crystal & symmetry & case & functional & result \\
\hline
CdZn3Se2Te2 & Cmm2 & - & Stillinger-Weber (force field) & Voigt–Reuss–Hill shear modulus 28.58 GPa; isotropic Young's modulus in the Voigt–Reuss–Hill (VRH) scheme 74.63 GPa \\
B₄N₃P & R3̄m, #166 & two-dimensional structure, 2-layer stack & HSE06@PBE & electron affinity 2.70 eV \\